Formula & Case & Functional & Remark & Result \\
\hline
bare amorphous HfO2 & etch step *Hf + *OH + HBr(g) → *Hf-Br + H2O(g) (HBr turning OH into H2O; once the site has reacted with 1 HBr), 1.19 nm² cell & rev-vdW-DF2//r2SCAN+rVV10 & not checked against measurements; one patch of a glass that a learned potential made; the barrier may be largely the molecule's release from another site & energy barrier from the adsorbed state 1.43 eV; TS energy relative to separated reactants 0.83 eV; E$_a$,rev (from the adsorbed products) 0.61 eV \\
Si(111) capped by a monolayer of H, one on each topmost Si & etch step (*Si)SiH2Cl + H(g) → *Si• + SiH3Cl(g) (H• breaking the last Si-Si back bond), 1.15 nm² surface cell & r2SCAN+rVV10 & this method missed its lab check on barriers; no saddle was found; semilocal DFT tends to lower or remove radicals' barriers & barrier height measured from the initial state of the reaction path 0.00 eV; effective barrier including desorption, defined as the largest rise from any state to a later state 0.24 eV \\
amorphous Si$_3$N$_4$ surface with 4.3 NH$_2$ nm⁻² and 4.3 NH nm⁻² & reaction N-H* + Ru(EtCp)(NC4H4) → N-Ru(NC4H4)* + EtCpH (Ru(EtCp)(NC4H4) = (ethylcyclopentadienyl)(pyrrolyl)ruthenium), 1.16 nm² supercell & rev-vdW-DF2//r2SCAN+rVV10 & r2SCAN+rVV10 missed its lab check on barriers; its edge-sharing tetrahedra may be unusually reactive; one patch of a glass that a learned potential made; the slab has a lower form & reaction barrier from the adsorbed state 1.92 eV; TS energy relative to separated reactants 1.06 eV \\
otherwise H-covered 4H-SiC(0001) & reaction H(g) + CH3* → CH4(g) (abstraction by a radical) at a surface Si atom, a neighbouring Si bears H, 0.98 nm² cell & HSE06-D3(BJ)//r2SCAN+rVV10 & r2SCAN+rVV10 missed its lab check on barriers & energy barrier measured from the adsorbed state 0.98 eV; transition state energy with respect to the isolated reactants 0.96 eV; activation energy of the reverse reaction starting from the adsorbed products 1.85 eV \\
monoclinic ZrO$_2$($\bar{1}$11) with a bridging hydroxyl coverage of 4.5 OH/nm² & reaction O-Zr(NEtMe)3* + H2O → O-Zr(NEtMe)2(OH)* + HNEtMe (co-reactant's ligand exchange; following O-H* + Zr(NEtMe)4 → O-Zr(NEtMe)3* + HNEtMe; the grafted Zr is bonded to two O of the surface), 1.33 nm² surface cell & r2SCAN+rVV10 & this method missed its lab check on barriers; the barrier may be largely the molecule's release from another site & energy barrier measured from the adsorbed state 0.99 eV; transition state energy with respect to the isolated reactants -0.22 eV; activation energy of the reverse reaction starting from the adsorbed products 0.69 eV \\
hydroxylated cubic bixbyite In$_2$O$_3$(111) with 3.4 bridging OH groups per nm² & reaction O-H* + O-InMe2* → (O)2InMe* + CH4 (later ligand exchange; following O-H* + InMe3 → O-InMe2* + CH4; the grafted In is bonded to one O and one OH of the surface), 1.78 nm² surface cell & HSE06-D3(BJ)//r2SCAN+rVV10 & r2SCAN+rVV10 missed its lab check on barriers; a lower path may exist & activation energy E$_a$ 1.56 eV; activation energy of the reverse reaction starting from an intermediate 0.99 eV \\
methylated a-SiO$_2$ representing SiOCH, with surface densities of 2.8 nm⁻² for Si-CH$_3$ and 1.4 nm⁻² for OH & reaction EtOH → OEt* + H* (by O-H scission, opening one of the surface's Si-O bonds; EtOH = ethanol), 1.45 nm² supercell & rev-vdW-DF2//r2SCAN+rVV10 & r2SCAN+rVV10 missed its lab check on barriers; one patch of a glass that a learned potential made; the slab may have a lower form & reaction barrier from the adsorbed state 0.96 eV; TS energy relative to separated reactants 0.23 eV \\
GaN(10-10), with one NH2 on each top Ga and one H on each top N & etch step *Ga + *NH2 + HF(g) → *Ga-F + NH3(g) (HF turning NH2 into NH3), 0.99 nm² cell & r2SCAN+rVV10 & not checked against measurements; a barrierless path may exist; a higher saddle may lie on the way; the saddle covers only a later part of the step & forward barrier from the starting geometry of the path 0.54 eV; barrier height relative to the separated reactants -0.65 eV \\